HSE06+D3 run on Bi2SSeCl2 (Cm) finished: a = 7.036 Å, unit cell dimension b = 4.060 Å, c lattice constant = 12.44 Å, D_calc = 5.606 g/cm^3, avg. NN distance rNN = 2.815 Å, average distance between Se and its 3 nearest neighbours = 2.817 Å
DFT-HSE06 run on HfZrAg intermetallic (I4mm), (110) slab, thickness t = 11.3 Å finished: calculated bandgap energy = 0.00 eV
HSEsol run on Pd3Te, (110) film, about 14 Å thick, with Zr for the outermost Pd finished: calculated bandgap energy = 0.00 eV
DFT-PBEsol run on CaBi2O4 (calcium bismuth oxide) (C2/m), Zr incorporated on the Bi sublattice (Zr_{Bi}), substituted fraction x = 1/8 (remark: doubtful) finished: total magnetization of the cell = 0.103 μB, maximum local spin moment = 0.005 μB